Calculated properties

Compound & Space group & System & Functional & Density of electronic states g(E) within roughly 0.4 eV on either side of the Fermi level [states/eV per atom] \\
\hline
Al$_{2}$CuNi & No. 225 & Au substituting for Cu (Au$_{Cu}$), 1 in 8 & rVV10 & 0.246 \\
AgNiMg$_{2}$ & No. 123 & Au substituting for Ag (Au$_{Ag}$), 1 in 8 & optB88-vdW & 0.411 \\